Crystal; Space group; Case; Method; Remark; E_surf [J m-2]; expt.
InScYN3; C2/m; (100)-oriented surface, 14.7 Å film; DFT-r2SCAN; -; 2.5; -
MgZnO2; R-3m; (10-10) surface, 5.2 Å film; DFT-PBE; doubtful: it includes the strain energy of another functional's geometry; 1.6; -
orthorhombic CuSrO2; -; (001)-oriented surface, 4.0 Å film; MACE-MPA-0 (machine-learned potential); -; 0.8; -
Fe2O3 (ferric oxide); R-3c; (0001)-oriented surface, 4.4 Å film; DFT-PBE; doubtful: it includes the strain energy of another functional's geometry; 1.2; Fe2O3 (haematite, R-3c): mean surface energy = 1.357 J/m² (surface free energy in vacuo)
m-hafnium oxide; -; (001)-oriented surface, 10.5 Å film; PW91; doubtful: it includes the strain energy of another functional's geometry; 1.5; -
CoIrSi2; P2_1; (100)-oriented surface, 4.6 Å film; PET-OMat-S (machine-learned potential); -; 1.6; -
TaHfCN; R3m; (11-20)-oriented surface, 4.7 Å film; SevenNet-0 (machine-learned potential); -; 2.3; -
PbMg; Pmma; (001)-oriented surface, 10.7 Å film; MACE-MPA-0 (machine-learned potential); -; 0.4; -